DFT results

Calculations on a surface Ir atom (bonded to 9 Ir, and to Ti of the adsorbate; level with the adsorbate-free surface's top heavy atom) beside intact adsorbed TiF4 on bare Ir(111) (coverage 0.98 per nm²) with r²SCAN on r²SCAN+rVV10 geometries yield a Bader charge of Ir (ground state) of -0.39 e and a Bader charge of Ir (with the core hole, counting its charge) of -0.51 e.